* Pt2Sn5 (No. 166): HISS+SOC calculated band gap 0.00 eV
* Pb5SO8 (No. 14), -1% biaxial strain in the (001) plane: HSE06 calculated band gap 3.32 eV
* zinc-blende BeSe (No. 216), -2% biaxial strain in the (111) plane: HSE06 calculated band gap 3.32 eV; vs measured: unstrained BeSe (F-43m): band gap 4.0 eV
* Ti2ZrRuN4 (P-6m2), at 3 GPa: HSE12 calculated band gap 0.00 eV